Simulation summary

| formula | space group | system | theory | result | measured |
|---|---|---|---|---|---|
| C4H4TlI3N2 | P-1, no. 2 | uniaxially strained by -1.5% along [010] | r2SCAN+D3(BJ) | lattice parameter a 7.429 Å; b 9.371 Å; cell parameter along the c axis 9.613 Å; density 3.836 g cm⁻³; mean nearest-neighbour distance 1.572 Å; shortest N–neighbor distance in the first coordination shell 1.330 Å | - |
| VPt3Se6Te2 | P3m1, no. 156 | uniaxially strained by +1% along [11-20] | r2SCAN+D3(BJ) | lattice parameter a 3.773 Å; cell parameter along the c axis 21.02 Å; density 8.679 g cm⁻³; mean nearest-neighbour distance 2.560 Å; shortest Te–neighbor distance in the first coordination shell 2.645 Å; longest Te–X distance (X = first-shell neighbor) 2.653 Å | - |
| lithium hydride (LiH) | Fm-3m, no. 225 | - | GGA-PBEsol | lattice parameter a 3.973 Å; density 0.842 g cm⁻³; mean nearest-neighbour distance 1.986 Å | a = 4.083 Å (rock-salt, single crystal, 298 K, 7LiH isotopic composition, x-ray diffraction), density = 0.775 g/cm³ (fcc) |
| Mo3Pt5 | Pmm2, no. 25 | uniaxially strained by +1.2% along [100] | r2SCAN meta-GGA | lattice parameter a 3.996 Å; b 5.478 Å; cell parameter along the c axis 5.617 Å; density 17.06 g cm⁻³; mean nearest-neighbour distance 2.661 Å; shortest Pt–neighbor distance in the first coordination shell 2.685 Å | - |
| FeCoPt | P63/mmc, no. 194 | external pressure of 3 GPa | GGA-PBEsol | lattice parameter a 4.065 Å; cell parameter along the c axis 5.157 Å; density 13.94 g cm⁻³; mean nearest-neighbour distance 2.424 Å; shortest Fe–neighbor distance in the first coordination shell 2.347 Å; longest Fe–X distance (X = first-shell neighbor) 2.678 Å | - |
| TiNi2Si3 | R3m, no. 160 | - | r2SCAN meta-GGA | lattice parameter a 3.834 Å; cell parameter along the c axis 19.27 Å; density 5.067 g cm⁻³; mean nearest-neighbour distance 2.342 Å; shortest Si–neighbor distance in the first coordination shell 2.315 Å; longest Si–X distance (X = first-shell neighbor) 2.751 Å | - |
| Nb3TaVN5 | Cm, no. 8 | (001) in-plane biaxial strain of -2% | r2SCAN meta-GGA | lattice parameter a 7.441 Å; b 2.862 Å; cell parameter along the c axis 9.974 Å; density 9.501 g cm⁻³; mean nearest-neighbour distance 2.147 Å; shortest Nb–neighbor distance in the first coordination shell 2.133 Å | - |
| C10H6S2 | P-1 | at 0.5 GPa | HSE06+D3 | lattice parameter a 5.701 Å; b 7.608 Å; cell parameter along the c axis 9.495 Å; density 1.579 g cm⁻³; mean nearest-neighbour distance 1.220 Å | - |